{"compound": "(010)-oriented orthorhombic Cu2Sr3O5 surface", "space_group": "Immm, orthorhombic", "system": "slab thickness = 5.9 Å", "method": "r2SCAN", "electron affinity [eV]": 3.16}
{"compound": "(001)-oriented tetragonal VTiGe surface", "space_group": "P4/nmm, tetragonal", "system": "slab thickness = 21.0 Å", "method": "BLYP", "work function [eV]": 2.95}
{"compound": "antiperovskite Mn4N", "system": "hydrogen on the nitrogen site, 1-in-7 replacement", "method": "PBEsol", "remark": "doubtful", "density of states within about 0.4 eV of the Fermi level [states/eV per atom]": 0.902, "spin polarisation near the Fermi level [%]": 41.47}
{"compound": "(110)-oriented tetragonal Cu4Ni5Co surface", "space_group": "P4/mmm, tetragonal", "system": "slab thickness = 7.0 Å", "method": "r2SCAN", "density of states within about 0.2 eV of the Fermi level [states/eV per atom]": 0.950, "spin polarisation near the Fermi level [%]": -69.24, "largest spin moment on one atom [μB]": 2.131}
{"compound": "Na2ScO6I", "space_group": "R-3", "method": "MACE-MPA-0 (machine-learned potential)", "lowest optical phonon at the zone centre (negative if imaginary) [cm⁻¹]": 56.28}
{"compound": "monoclinic SnTaS4", "space_group": "P21/m, monoclinic", "system": "atomically thin sheet, 1-layer", "method": "r²SCAN+rVV10", "cleavage energy [J/m2]": 0.31}
{"compound": "tetragonal BiPt6Mg", "space_group": "P4/mmm, tetragonal", "system": "neutral platinum monovacancy (next to 4 Mg and 8 Pt), 32-atom host supercell, chemical potentials taken from the elemental phases", "method": "HSE06", "remark": "doubtful: it includes the strain energy of another functional's geometry", "defect formation energy [eV]": 1.93}
{"compound": "CaB2GeO6", "space_group": "R-3", "method": "r²SCAN+rVV10", "calculated widest gap near the Fermi level [eV]": 5.530, "calculated gap between filled and empty levels [eV]": 5.530}